DFT results

| compound | space group | functional | result |
|---|---|---|---|
| Mg3In2Se6 | R3 | r²SCAN | density 4.15 g/cm³; energy above competing phases 27 meV/atom; cohesive energy 3.39 eV/atom |
| ScNi4Sb2 | P42/mnm | r²SCAN | density 8.14 g/cm³; energy above competing phases 129 meV/atom; cohesive energy 4.33 eV/atom; states at Fermi level 0.57 per eV per atom |
| Th3BSe2 | C2/m | r²SCAN+rVV10 | density 9.55 g/cm³; energy above competing phases -25 meV/atom; cohesive energy 6.49 eV/atom; states at Fermi level 0.38 per eV per atom |
| Hf10Ga3Sb3 | Fmm2 | r²SCAN | density 12.09 g/cm³; energy above competing phases 1 meV/atom; cohesive energy 5.57 eV/atom; states at Fermi level 0.51 per eV per atom |
| Sr2PdIn6 | P-3m1 | r²SCAN | density 6.80 g/cm³; energy above competing phases 76 meV/atom; cohesive energy 2.95 eV/atom; states at Fermi level 0.50 per eV per atom |
| Ag16Zn8CoSn7Te8S24 | Cm | r²SCAN+rVV10 | density 5.31 g/cm³; energy above competing phases 95 meV/atom; cohesive energy 3.30 eV/atom; states at Fermi level 0.17 per eV per atom |
| Y6Bi5Te | C2/m | r²SCAN+rVV10 | density 7.67 g/cm³; energy above competing phases -3 meV/atom; cohesive energy 4.68 eV/atom; states at Fermi level 0.21 per eV per atom |
| Zr5Sn3 | P63/mcm | r²SCAN | density 7.40 g/cm³; energy above competing phases -29 meV/atom; cohesive energy 5.39 eV/atom; states at Fermi level 0.48 per eV per atom |
| TiVN | P4/nmm | r²SCAN | density 5.69 g/cm³; energy above competing phases -17 meV/atom; cohesive energy 6.06 eV/atom; states at Fermi level 0.43 per eV per atom |
| FeCo4Al | P3m1 | r²SCAN | density 7.76 g/cm³; energy above competing phases 35 meV/atom; cohesive energy 4.75 eV/atom; states at Fermi level 0.63 per eV per atom |
| Bi15Sc16WO48 | R3 | r²SCAN | density 7.35 g/cm³; energy above competing phases 90 meV/atom; cohesive energy 5.56 eV/atom |
| Tb2TiAl9 | P4/mmm | r²SCAN | density 4.72 g/cm³; energy above competing phases 44 meV/atom; states at Fermi level 0.25 per eV per atom |
| Zr10C9 | C2/c | r²SCAN | density 6.46 g/cm³; energy above competing phases 0 meV/atom; cohesive energy 7.59 eV/atom; states at Fermi level 0.22 per eV per atom |
| MoAs2O7 | P21/c | r²SCAN+D4 | density 4.22 g/cm³; energy above competing phases 4 meV/atom |
| ErNiAs | P63/mmc | r²SCAN | density 9.50 g/cm³; energy above competing phases 28 meV/atom; states at Fermi level 0.33 per eV per atom |
| ordered Ba0.5Ca0.5TiO3 | Pmm2 | r²SCAN | density 4.95 g/cm³; energy above competing phases 30 meV/atom; cohesive energy 6.45 eV/atom |